First-principles data

Compound & Symmetry & Case & Method & Remark & Result \\
\hline
tetragonal barium peroxide & - & F at the O position, doped with 25% fluorine & HSE06 & doubtful & calculated largest energy gap near the Fermi level 2.469 eV \\
ordered Sn0.5Ge0.5S0.5Se0.5 & Pmc21, no. 26 & - & PET-OMat-S (machine-learned potential) & - & volume per atom 25.2 Å³/atom \\
ordered Mg0.2Cd0.8S0.8Te0.2(1 0 0) slab & I-4m2, no. 119 & film thickness 4.3 Å & WC & - & ionization energy 5.24 eV \\
ordered Hf0.5Ti0.5O2(1 0 0) slab & C2, no. 5 & film thickness 7.3 Å & PBE & - & electron affinity χ 4.64 eV \\
ordered Al0.5In0.5B2N3 & Cm, no. 8 & - & PBE & - & electron effective mass m* 0.52 mₑ \\
HfGeZr2O8 & P-42m, no. 111 & - & SevenNet-0 (machine-learned potential) & - & alloy formation enthalpy from the Pban parent compounds HfZrO4 and GeZrO4 -24.00 meV atom⁻¹ \\
SnGeSi8C10 & Pm & - & PBEsol & - & ρ_calc 4.021 g/cm^3; average distance from each atom to its closest neighbor 1.901 angstrom; lattice parameter a 5.452 angstrom; lattice parameter b 3.145 angstrom; length of lattice vector c 13.04 angstrom; conventional unit cell angle β 98.01 ° \\
B2 CoFe & Pm-3m & (110) surface, 12.1 Å film & PBE & - & work function φ 4.84 eV \\